Calculated properties

Crystal	Case	Method	Remark	Mean optical permittivity
Pca2₁ HfO2 with 6.25% Pr on cation sites, compensated by vacancies on 1.56% of O sites	stress-free, one quasi-random Hf30Pr2O63 cell	GGA-PBEsol	not checked against measurements	5.10
zirconium-doped Pca2_1 HfO2 (50% of cation sites) with the dopants filling neighbouring cation planes perpendicular to the polar c axis successively	stress-free, Hf16Zr16O64 cell	LDA	not checked against measurements	5.33
tetragonal (P42/nmc) Hf0.5Zr0.5O2 with Ge on 6.25% of the cation sites and uncompensated vacancies on 3.12% of the O sites	stress-free, one quasi-random Hf15Zr15Ge2O62 cell	GGA-PBEsol	not checked against measurements; the cell is held, and may deform if free	5.47
tetragonal (P42/nmc) HfO2 with Sr on 3.12% of the cation sites and compensating vacancies on 1.56% of the O sites	clamped to the polar phase's (111) plane at +1% biaxial strain, in its own lowest orientation, one quasi-random Hf31SrO63 cell	LDA	not checked against measurements; the tetragonal cell is distorted, and is tetragonal only on average	5.09
t-Hf0.5Zr0.5O2 (P42/nmc)	clamped to the polar phase's (001) plane at 0% biaxial strain, in its own lowest orientation, one quasi-random Hf16Zr16O64 cell	GGA-PBEsol	not checked against measurements	5.35
P42/nmc tetragonal ZrO2, Y on 12.5% of cation sites, compensating O vacancies on 3.12% of O sites	clamped to the polar phase's (111) plane at +2% biaxial strain, in its own lowest orientation, one quasi-random Zr28Y4O62 cell	LDA	not checked against measurements; the tetragonal cell is distorted, and is tetragonal only on average	5.35
P42/nmc tetragonal Hf0.5Zr0.5O2, Ga on 6.25% of cation sites, compensating O vacancies on 1.56% of O sites	clamped to the polar phase's (001) plane at 0% biaxial strain, in its own lowest orientation, one quasi-random Hf15Zr15Ga2O63 cell	r2SCAN+rVV10	not checked against measurements; the tetragonal cell is distorted, and is tetragonal only on average	4.83
P42/nmc tetragonal ZrO2, Ga on 6.25% of cation sites, compensating O vacancies on 1.56% of O sites	clamped to the polar phase's (111) plane at -2% biaxial strain, in its own lowest orientation, one quasi-random Zr30Ga2O63 cell	r²SCAN	not checked against measurements; the tetragonal cell is distorted, and is tetragonal only on average	4.92
Pca2₁ ZrO2 with Y on 3.12% and Nb on 3.12% of the cation sites	stress-free, one quasi-random Zr30YNbO64 cell	r2SCAN+rVV10	not checked against measurements	5.08
yttrium and tantalum co-doped tetragonal-phase ZrO2 (P42/nmc), at 6.25% and 6.25% of cation sites, respectively	clamped to the polar phase's (001) plane at -2% biaxial strain, in its own lowest orientation, one quasi-random Zr28Y2Ta2O64 cell	r2SCAN+rVV10	not checked against measurements	5.07
P21/c monoclinic phase of ZrO2 with Sn dopants occupying 25% of cation sites	stress-free, one quasi-random Zr24Sn8O64 cell	HSE	not checked against measurements	4.40
Si-substituted ZrO2 with the tetragonal P42/nmc structure and an Si cation fraction of 12.5%	stress-free, one quasi-random Zr28Si4O64 cell	HSE	not checked against measurements; the tetragonal cell is distorted, and is tetragonal only on average	4.49
Gd,Ce-codoped t-HfO2 (P42/nmc) with 12.5% Gd and 6.25% Ce on the cation sublattice and 3.12% of O sites vacant for charge compensation	stress-free, one quasi-random Hf26Gd4Ce2O62 cell	GGA-PBEsol	not checked against measurements; the tetragonal cell is distorted, and is tetragonal only on average	5.26
P42/nmc tetragonal Hf0.5Zr0.5O2, Sc on 6.25% of cation sites, compensating O vacancies on 1.56% of O sites	clamped to the polar phase's (111) plane at -3% biaxial strain, in its own lowest orientation, one quasi-random Hf15Zr15Sc2O63 cell	LDA	not checked against measurements; the tetragonal cell is distorted, and is tetragonal only on average	5.15
P21/c monoclinic ZrO2 with 6.25% Y and 3.12% Ti cation-site substitution and 1.56% compensating O-site vacancies	stress-free, one quasi-random Zr29Y2TiO63 cell	r2SCAN+rVV10	not checked against measurements	4.83
P21/c ZrO2 doped with 12.5% Ce on cation sites, the dopants filling adjacent cation planes in turn perpendicular to the b axis of the polar phase	stress-free, Zr28Ce4O64 cell	LDA	not checked against measurements	5.60
Pca2₁ Hf0.25Zr0.75O2 with 12.5% Y on cation sites, compensated by vacancies on 3.12% of O sites	stress-free, one quasi-random Zr21Hf7Y4O62 cell	r2SCAN+rVV10	not checked against measurements; a more distorted form of the stress-free polar phase is lower	4.81
Pca2₁ ZrO2 with 9.38% Be on cation sites, compensated by vacancies on 4.69% of O sites	stress-free, one quasi-random Zr29Be3O61 cell	r²SCAN	not checked against measurements; a more distorted form of the stress-free polar phase is lower	4.76
P42/nmc tetragonal Hf0.5Zr0.5O2, Ga on 12.5% of cation sites, compensating O vacancies on 3.12% of O sites	stress-free, one quasi-random Hf14Zr14Ga4O62 cell	HSE	not checked against measurements; the tetragonal cell is distorted, and is tetragonal only on average	4.45
P21/c monoclinic Hf0.5Zr0.5O2 with 6.25% La and 6.25% Al cation-site substitution and 3.12% compensating O-site vacancies	stress-free, one quasi-random Hf14Zr14La2Al2O62 cell	LDA	not checked against measurements	5.01
Pca2₁ ZrO2 with Sc on 6.25% and Nb on 6.25% of the cation sites	stress-free, one quasi-random Zr28Sc2Nb2O64 cell	r2SCAN+rVV10	not checked against measurements	5.14
Sn-substituted Hf0.5Zr0.5O2 with the tetragonal P42/nmc structure and an Sn cation fraction of 37.5%	stress-free, one quasi-random Sn12Hf10Zr10O64 cell	r²SCAN	not checked against measurements; the tetragonal cell is distorted, and is tetragonal only on average; the cell is held, and may deform if free	4.63
Pca2₁ ZrO2 with 6.25% B on cation sites, compensated by vacancies on 1.56% of O sites	stress-free, one quasi-random Zr30B2O63 cell	r2SCAN+rVV10	not checked against measurements	4.89
P42/nmc tetragonal Hf0.5Zr0.5O2, Mg on 3.12% of cation sites, compensating O vacancies on 1.56% of O sites	clamped to the polar phase's (001) plane at -3% biaxial strain, in its own lowest orientation, one quasi-random Zr16Hf15MgO63 cell	GGA-PBEsol	not checked against measurements	5.31